Relaxed structures from a DFT study of interstitial He at the 90° Shockley partial in Ge (Fd-3m)

They can include metastable forms and reference structures, such as a clean host or a free molecule. Learned potentials proposed many of the starting structures, and made any amorphous part.

The defect in the dipole's cell (Ge576He), relaxed in r2SCAN:
577
Lattice="19.6666 -19.7399 -0.006 21.9507 19.7399 -0.0039 0 0 16.0607" pbc="T T T"
Ge 17.182 -13.576 0.031
Ge 24.114 -13.547 0.036
Ge 19.495 -12.745 0.027
Ge 26.382 -12.667 0.033
Ge 12.456 -10.286 0.021
Ge 7.801 -6.941 0.045
Ge 10.134 -6.043 0.041
Ge 32.025 3.621 0.011
Ge 32.054 6.112 0.013
Ge 34.402 6.95 0.021
Ge 27.41 9.462 -0.003
Ge 29.749 10.297 0.025
Ge 15.857 12.686 0.047
Ge 22.722 12.736 0.024
Ge 18.142 13.511 0.007
Ge 25.031 13.566 0.035
Ge 18.07 15.944 0.026
Ge 21.941 -16.855 0.079
Ge 17.283 -16.037 0.071
Ge 10.124 -3.519 0.063
Ge 33.345 -2.975 0.136
Ge 5.286 -2.868 0.098
Ge 39.77 -0.432 0.09
Ge 37.469 0.383 0.07
Ge 36.935 2.822 0.072
Ge 9.037 3.032 0.114
Ge 4.544 3.736 0.089
Ge 24.933 16.026 0.071
Ge 20.32 16.839 0.058
Ge 4.946 -0.408 0.248
Ge 2.592 0.422 0.168
Ge 9.487 0.653 0.539
Ge 33.951 -0.649 0.704
Ge 11.86 0.667 1.492
Ge 16.443 -0.42 1.774
Ge 30.182 -0.444 1.829
Ge 18.802 0.407 1.844
Ge 25.731 0.422 1.821
Ge 27.553 -6.144 1.95
Ge 20.77 -3.714 1.917
Ge 27.641 -3.696 1.932
Ge 13.732 -3.634 1.898
Ge 16.134 -2.87 1.899
Ge 23.103 -2.867 1.917
Ge 36.189 -0.643 1.865
Ge 23.378 -0.412 1.855
Ge 19.091 2.859 1.904
Ge 26.051 2.872 1.921
Ge 12.303 3.049 1.868
Ge 21.423 3.701 1.919
Ge 28.445 3.653 1.932
Ge 14.615 3.754 1.888
Ge 14.675 6.194 1.932
Ge 10.119 7.107 1.945
Ge 20.664 -13.568 2.039
Ge 15.944 -12.81 2.026
Ge 22.958 -12.73 2.037
Ge 15.946 -10.319 1.999
Ge 22.926 -10.272 1.998
Ge 29.778 -10.218 1.952
Ge 18.281 -9.486 1.991
Ge 11.287 -9.428 2.031
Ge 25.218 -9.418 1.993
Ge 32.092 -7.077 1.953
Ge 18.325 -7.013 1.955
Ge 25.249 -6.97 1.962
Ge 11.306 -6.917 2.036
Ge 20.657 -6.179 1.953
Ge 13.665 -6.121 1.954
Ge 29.953 -2.906 1.968
Ge 35.559 3.531 2.043
Ge 28.529 6.135 1.972
Ge 35.552 6.053 2.028
Ge 21.539 6.162 1.955
Ge 30.888 6.934 2.039
Ge 16.979 6.988 1.956
Ge 23.868 6.994 1.965
Ge 17.005 9.432 1.997
Ge 30.912 9.439 2.035
Ge 23.908 9.459 1.998
Ge 12.431 10.246 1.954
Ge 19.299 10.267 1.999
Ge 26.236 10.282 2.009
Ge 19.269 12.719 2.034
Ge 26.217 12.754 2.039
Ge 21.56 13.555 2.039
Ge 18.481 -16.867 2.076
Ge 20.77 -16.025 2.078
Ge 34.377 -6.289 2.073
Ge 6.591 -6.144 2.059
Ge 34.363 -3.871 2.143
Ge 6.515 -3.669 2.093
Ge 36.629 -3.032 2.052
Ge 8.833 -2.769 2.11
Ge 40.755 0.41 2.145
Ge 33.093 2.775 2.092
Ge 5.688 2.896 2.107
Ge 7.908 3.828 2.109
Ge 7.85 6.26 2.051
Ge 21.458 16.009 2.072
Ge 23.744 16.85 2.087
Ge 1.486 -0.427 2.176
Ge 6.053 0.444 2.281
Ge 32.472 0.362 2.341
Ge 8.433 -0.326 2.476
Ge 12.93 -0.314 3.576
Ge 15.326 0.421 3.757
Ge 29.028 0.374 3.808
Ge 17.281 -3.709 3.914
Ge 24.206 -3.702 3.931
Ge 19.64 -2.884 3.921
Ge 26.517 -2.874 3.927
Ge 12.564 -2.765 3.897
Ge 19.917 -0.429 3.86
Ge 26.716 -0.417 3.874
Ge 22.265 0.42 3.874
Ge 15.664 2.868 3.888
Ge 22.55 2.874 3.926
Ge 17.983 3.688 3.917
Ge 24.906 3.707 3.935
Ge 11.255 3.935 3.9
Ge 11.26 6.337 3.941
Ge 13.574 7.04 3.943
Ge 17.154 -13.6 4.036
Ge 24.105 -13.56 4.05
Ge 19.472 -12.765 4.034
Ge 26.371 -12.687 4.046
Ge 12.45 -10.302 4.033
Ge 19.451 -10.3 4.002
Ge 26.342 -10.252 4.004
Ge 14.788 -9.467 4.002
Ge 21.764 -9.463 3.998
Ge 28.631 -9.438 3.962
Ge 14.824 -6.978 3.965
Ge 21.798 -7.002 3.965
Ge 28.636 -7.018 3.954
Ge 30.951 -6.314 3.953
Ge 17.177 -6.177 3.957
Ge 24.108 -6.158 3.963
Ge 30.969 -3.91 3.952
Ge 37.051 0.334 4.026
Ge 29.548 2.804 3.978
Ge 36.857 2.816 4.04
Ge 18.089 6.147 3.959
Ge 25.021 6.173 3.97
Ge 34.387 6.926 4.041
Ge 20.401 6.983 3.967
Ge 27.372 6.981 3.985
Ge 20.439 9.441 4.003
Ge 13.577 9.46 3.965
Ge 27.41 9.463 4.014
Ge 15.876 10.243 4.016
Ge 22.748 10.276 4.011
Ge 29.75 10.295 4.044
Ge 22.721 12.737 4.044
Ge 21.937 -16.861 4.092
Ge 17.234 -16.069 4.056
Ge 7.803 -6.943 4.061
Ge 10.136 -6.045 4.056
Ge 10.127 -3.521 4.078
Ge 33.186 -2.993 4.135
Ge 5.285 -2.871 4.113
Ge 39.501 -0.445 4.079
Ge 9.038 3.03 4.128
Ge 31.985 3.577 4.128
Ge 4.539 3.728 4.103
Ge 32.035 6.081 4.081
Ge 15.851 12.67 4.075
Ge 18.12 13.528 4.056
Ge 25.031 13.563 4.052
Ge 18.044 15.972 4.108
Ge 24.931 16.023 4.087
Ge 20.291 16.85 4.082
Ge 2.593 0.419 4.184
Ge 4.947 -0.411 4.265
Ge 32.568 -0.643 4.605
Ge 9.493 0.652 4.552
Ge 11.865 0.668 5.507
Ge 30.25 -0.677 5.613
Ge 16.444 -0.42 5.792
Ge 27.566 -3.769 5.937
Ge 20.769 -3.712 5.936
Ge 13.734 -3.636 5.913
Ge 29.868 -3.061 5.93
Ge 16.135 -2.871 5.916
Ge 23.098 -2.868 5.938
Ge 23.336 -0.411 5.904
Ge 18.803 0.404 5.864
Ge 25.662 0.436 5.89
Ge 19.091 2.856 5.922
Ge 12.303 3.05 5.883
Ge 21.423 3.699 5.938
Ge 14.615 3.755 5.903
Ge 14.674 6.195 5.947
Ge 20.648 -13.579 6.048
Ge 15.984 -12.764 6.042
Ge 22.943 -12.744 6.048
Ge 15.967 -10.289 6.013
Ge 22.909 -10.289 6.011
Ge 29.776 -10.221 5.967
Ge 18.296 -9.468 6.005
Ge 11.288 -9.433 6.046
Ge 25.2 -9.445 6.006
Ge 32.088 -7.086 5.971
Ge 18.332 -7.002 5.97
Ge 25.219 -7.003 5.975
Ge 11.308 -6.921 6.05
Ge 20.662 -6.174 5.969
Ge 27.517 -6.201 5.959
Ge 13.666 -6.123 5.969
Ge 26.029 2.882 5.955
Ge 28.419 3.677 5.981
Ge 21.54 6.16 5.971
Ge 28.518 6.151 6.005
Ge 16.978 6.986 5.974
Ge 23.868 6.993 5.983
Ge 10.12 7.105 5.961
Ge 17.004 9.428 6.018
Ge 23.91 9.457 6.014
Ge 12.433 10.239 5.975
Ge 19.297 10.264 6.017
Ge 26.237 10.282 6.026
Ge 18.447 -16.871 6.071
Ge 20.746 -16.037 6.081
Ge 13.659 -13.606 6.053
Ge 34.358 -6.245 6.065
Ge 6.594 -6.145 6.074
Ge 34.298 -3.81 6.131
Ge 6.519 -3.671 6.106
Ge 36.526 -2.908 6.094
Ge 8.837 -2.77 6.123
Ge 1.426 -0.427 6.149
Ge 40.657 0.4 6.095
Ge 33.347 2.791 6.123
Ge 5.691 2.896 6.119
Ge 35.68 3.656 6.067
Ge 7.911 3.828 6.123
Ge 7.85 6.259 6.065
Ge 30.879 6.944 6.076
Ge 30.911 9.445 6.061
Ge 19.267 12.715 6.055
Ge 26.22 12.753 6.054
Ge 21.552 13.565 6.053
Ge 21.452 16.024 6.089
Ge 23.739 16.854 6.097
Ge 36.101 -0.46 6.181
Ge 6.066 0.446 6.288
Ge 8.441 -0.326 6.488
Ge 33.73 0.35 6.48
Ge 12.93 -0.314 7.592
Ge 29.249 0.319 7.682
Ge 26.855 -0.418 7.825
Ge 15.326 0.422 7.774
Ge 17.281 -3.708 7.932
Ge 24.215 -3.695 7.948
Ge 19.64 -2.884 7.941
Ge 26.53 -2.867 7.935
Ge 12.565 -2.765 7.912
Ge 19.903 -0.428 7.891
Ge 22.244 0.423 7.913
Ge 29.627 2.775 7.944
Ge 15.661 2.87 7.905
Ge 17.981 3.686 7.933
Ge 11.256 3.937 7.917
Ge 19.461 -10.284 8.019
Ge 26.339 -10.256 8.018
Ge 14.795 -9.46 8.018
Ge 21.773 -9.454 8.015
Ge 28.63 -9.442 7.978
Ge 14.827 -6.974 7.982
Ge 21.805 -6.994 7.982
Ge 28.633 -7.024 7.97
Ge 30.949 -6.318 7.972
Ge 17.18 -6.175 7.974
Ge 24.115 -6.153 7.979
Ge 30.95 -3.916 7.953
Ge 22.545 2.876 7.95
Ge 24.899 3.714 7.966
Ge 18.089 6.143 7.974
Ge 25.017 6.178 7.993
Ge 11.26 6.339 7.958
Ge 13.575 7.039 7.961
Ge 20.4 6.98 7.982
Ge 27.366 6.99 8.012
Ge 20.44 9.438 8.016
Ge 13.579 9.459 7.985
Ge 27.41 9.469 8.036
Ge 15.87 10.266 8.023
Ge 22.747 10.278 8.023
Ge 21.929 -16.861 8.094
Ge 17.281 -16.033 8.083
Ge 17.18 -13.571 8.055
Ge 24.102 -13.562 8.061
Ge 19.492 -12.747 8.052
Ge 26.369 -12.69 8.06
Ge 12.455 -10.292 8.052
Ge 7.804 -6.94 8.08
Ge 10.138 -6.045 8.071
Ge 10.129 -3.522 8.092
Ge 5.289 -2.866 8.12
Ge 39.613 -0.424 8.149
Ge 36.92 2.869 8.087
Ge 9.038 3.032 8.143
Ge 32.074 3.526 8.11
Ge 4.534 3.725 8.111
Ge 32.067 6.05 8.08
Ge 34.405 6.941 8.059
Ge 29.75 10.3 8.066
Ge 15.839 12.702 8.072
Ge 22.723 12.739 8.051
Ge 18.111 13.557 8.058
Ge 25.032 13.568 8.062
Ge 18.015 16.01 8.098
Ge 24.937 16.029 8.094
Ge 20.283 16.856 8.1
Ge 33.173 -3.009 8.159
Ge 2.579 0.418 8.156
Ge 37.247 0.406 8.157
Ge 4.939 -0.408 8.253
Ge 32.721 -0.631 8.612
Ge 9.495 0.654 8.566
Ge 11.864 0.669 9.522
Ge 30.353 -0.647 9.597
Ge 16.438 -0.42 9.812
Ge 27.598 -3.741 9.948
Ge 13.732 -3.635 9.93
Ge 29.911 -3.03 9.943
Ge 16.133 -2.87 9.933
Ge 23.399 -0.41 9.899
Ge 18.794 0.406 9.889
Ge 25.761 0.421 9.86
Ge 19.085 2.858 9.94
Ge 12.303 3.052 9.9
Ge 14.614 3.759 9.922
Ge 15.974 -10.279 10.031
Ge 22.922 -10.276 10.027
Ge 29.778 -10.219 9.984
Ge 18.304 -9.46 10.023
Ge 25.212 -9.431 10.022
Ge 32.093 -7.081 9.99
Ge 18.339 -6.995 9.987
Ge 25.236 -6.987 9.991
Ge 20.669 -6.168 9.986
Ge 27.536 -6.18 9.975
Ge 13.667 -6.121 9.985
Ge 20.779 -3.706 9.953
Ge 23.112 -2.862 9.954
Ge 26.068 2.872 9.955
Ge 28.473 3.644 9.962
Ge 21.415 3.701 9.956
Ge 28.539 6.128 10.003
Ge 14.672 6.2 9.967
Ge 21.537 6.159 9.987
Ge 16.977 6.992 9.983
Ge 23.862 6.999 9.999
Ge 10.119 7.106 9.978
Ge 17.003 9.435 10.02
Ge 23.907 9.462 10.028
Ge 12.435 10.245 9.992
Ge 19.297 10.271 10.023
Ge 26.233 10.29 10.041
Ge 18.49 -16.851 10.094
Ge 20.778 -16.019 10.099
Ge 13.671 -13.591 10.075
Ge 20.667 -13.563 10.065
Ge 15.998 -12.752 10.061
Ge 22.959 -12.731 10.064
Ge 11.291 -9.428 10.063
Ge 11.308 -6.917 10.067
Ge 34.367 -6.24 10.084
Ge 6.591 -6.135 10.086
Ge 6.518 -3.663 10.118
Ge 36.542 -2.897 10.112
Ge 8.837 -2.767 10.136
Ge 40.792 0.429 10.117
Ge 33.388 2.766 10.148
Ge 5.684 2.897 10.131
Ge 35.705 3.674 10.094
Ge 7.905 3.828 10.136
Ge 7.848 6.26 10.08
Ge 30.902 6.92 10.077
Ge 30.92 9.432 10.069
Ge 19.27 12.724 10.051
Ge 26.219 12.76 10.067
Ge 21.561 13.561 10.062
Ge 21.465 16.016 10.09
Ge 23.751 16.854 10.106
Ge 34.31 -3.805 10.153
Ge 1.508 -0.421 10.167
Ge 36.184 -0.442 10.219
Ge 6.054 0.445 10.29
Ge 8.434 -0.324 10.494
Ge 33.806 0.327 10.558
Ge 12.923 -0.314 11.608
Ge 29.315 0.332 11.692
Ge 26.908 -0.412 11.838
Ge 15.317 0.422 11.791
Ge 17.285 -3.704 11.947
Ge 12.562 -2.765 11.928
Ge 19.929 -0.426 11.897
Ge 22.285 0.42 11.911
Ge 15.66 2.868 11.92
Ge 17.978 3.692 11.948
Ge 11.253 3.939 11.932
Ge 19.472 -10.274 12.035
Ge 26.347 -10.247 12.035
Ge 14.799 -9.453 12.035
Ge 21.783 -9.445 12.031
Ge 28.637 -9.43 11.995
Ge 14.83 -6.969 11.998
Ge 21.817 -6.985 11.998
Ge 28.646 -7.01 11.987
Ge 30.962 -6.3 11.991
Ge 17.183 -6.17 11.99
Ge 24.129 -6.143 11.996
Ge 30.976 -3.896 11.975
Ge 24.236 -3.685 11.963
Ge 19.646 -2.88 11.955
Ge 26.558 -2.856 11.952
Ge 29.656 2.786 11.962
Ge 22.554 2.875 11.955
Ge 24.91 3.706 11.959
Ge 18.086 6.15 11.988
Ge 25.021 6.173 11.997
Ge 11.259 6.342 11.975
Ge 20.399 6.982 11.994
Ge 27.371 6.983 12.006
Ge 13.572 7.05 11.981
Ge 20.441 9.438 12.023
Ge 13.577 9.474 12.008
Ge 27.41 9.466 12.04
Ge 15.877 10.257 12.034
Ge 22.748 10.278 12.038
Ge 21.94 -16.854 12.119
Ge 17.311 -16.014 12.101
Ge 17.198 -13.555 12.072
Ge 24.109 -13.554 12.08
Ge 19.508 -12.734 12.069
Ge 26.375 -12.681 12.078
Ge 12.46 -10.285 12.069
Ge 7.801 -6.935 12.087
Ge 10.135 -6.042 12.085
Ge 10.125 -3.518 12.108
Ge 5.291 -2.866 12.138
Ge 39.731 -0.42 12.127
Ge 37.419 0.436 12.105
Ge 36.962 2.881 12.098
Ge 32.111 3.521 12.129
Ge 4.542 3.732 12.132
Ge 32.082 6.05 12.096
Ge 34.416 6.95 12.079
Ge 29.748 10.305 12.065
Ge 15.859 12.688 12.077
Ge 22.725 12.738 12.065
Ge 18.131 13.545 12.063
Ge 25.033 13.568 12.078
Ge 18.052 15.993 12.093
Ge 24.939 16.028 12.109
Ge 20.314 16.851 12.101
Ge 33.206 -3.008 12.196
Ge 2.619 0.427 12.186
Ge 9.034 3.034 12.158
Ge 4.963 -0.405 12.278
Ge 9.48 0.655 12.582
Ge 32.802 -0.632 12.724
Ge 11.854 0.668 13.537
Ge 30.388 -0.619 13.643
Ge 16.442 -0.419 13.821
Ge 13.732 -3.634 13.945
Ge 16.133 -2.869 13.946
Ge 23.417 -0.407 13.912
Ge 18.801 0.407 13.891
Ge 25.787 0.422 13.873
Ge 12.299 3.049 13.914
Ge 14.611 3.754 13.934
Ge 15.981 -10.271 14.047
Ge 22.926 -10.272 14.045
Ge 29.783 -10.206 14.002
Ge 18.309 -9.454 14.038
Ge 25.218 -9.423 14.04
Ge 18.343 -6.99 14.002
Ge 25.246 -6.978 14.009
Ge 32.1 -7.041 14.022
Ge 20.674 -6.163 14
Ge 27.55 -6.166 13.994
Ge 13.666 -6.12 14.001
Ge 20.786 -3.702 13.966
Ge 27.619 -3.727 13.971
Ge 29.934 -2.994 13.96
Ge 23.122 -2.858 13.967
Ge 19.091 2.86 13.95
Ge 26.059 2.877 13.959
Ge 21.423 3.702 13.964
Ge 28.448 3.659 13.955
Ge 28.53 6.141 14.007
Ge 14.673 6.194 13.978
Ge 21.539 6.163 13.999
Ge 16.976 6.991 14
Ge 23.867 6.994 14.009
Ge 10.122 7.116 13.996
Ge 17.004 9.435 14.038
Ge 23.909 9.459 14.041
Ge 12.434 10.273 14.018
Ge 19.303 10.257 14.033
Ge 18.486 -16.855 14.122
Ge 20.775 -16.018 14.124
Ge 13.691 -13.58 14.09
Ge 20.668 -13.562 14.085
Ge 16.011 -12.741 14.077
Ge 22.961 -12.727 14.083
Ge 11.289 -9.424 14.076
Ge 11.307 -6.914 14.082
Ge 34.397 -6.262 14.091
Ge 6.591 -6.142 14.103
Ge 6.514 -3.667 14.137
Ge 36.597 -2.915 14.096
Ge 36.421 -0.44 14.113
Ge 40.823 0.429 14.138
Ge 35.747 3.688 14.112
Ge 7.853 6.267 14.098
Ge 30.884 6.954 14.063
Ge 30.912 9.453 14.07
Ge 26.236 10.283 14.053
Ge 19.281 12.703 14.057
Ge 26.218 12.755 14.083
Ge 21.565 13.557 14.077
Ge 21.473 16.012 14.105
Ge 23.757 16.854 14.122
Ge 34.373 -3.839 14.157
Ge 8.832 -2.767 14.155
Ge 1.53 -0.418 14.186
Ge 33.445 2.792 14.174
Ge 5.689 2.9 14.152
Ge 7.909 3.833 14.155
Ge 6.053 0.447 14.324
Ge 8.431 -0.324 14.52
Ge 34.146 0.373 14.49
Ge 12.925 -0.313 15.621
Ge 29.295 0.345 15.748
He 31.829 0.915 15.701
Ge 15.322 0.422 15.802
Ge 12.562 -2.764 15.943
Ge 19.921 -0.426 15.903
Ge 26.898 -0.423 15.873
Ge 22.271 0.422 15.911
Ge 15.662 2.869 15.932
Ge 11.254 3.936 15.947
Ge 14.794 -9.457 16.049
Ge 21.777 -9.45 16.047
Ge 28.656 -9.393 16.012
Ge 14.827 -6.972 16.014
Ge 21.812 -6.99 16.013
Ge 28.683 -6.958 16.008
Ge 17.18 -6.173 16.004
Ge 30.997 -6.182 16.02
Ge 24.124 -6.146 16.011
Ge 17.283 -3.706 15.96
Ge 24.232 -3.689 15.98
Ge 31.036 -3.732 16.023
Ge 19.643 -2.881 15.966
Ge 26.556 -2.863 15.974
Ge 29.603 2.822 15.958
Ge 22.555 2.876 15.969
Ge 17.981 3.69 15.96
Ge 24.912 3.706 15.974
Ge 18.089 6.148 16.002
Ge 25.021 6.172 16.013
Ge 11.261 6.338 15.988
Ge 13.575 7.04 15.99
Ge 20.401 6.984 16.011
Ge 27.372 6.979 16.025
Ge 20.439 9.442 16.045
Ge 13.582 9.46 16.013
Ge 19.464 -10.283 16.052
Ge 26.363 -10.225 16.051
Ge 15.878 10.255 16.055
Ge 22.749 10.276 16.054
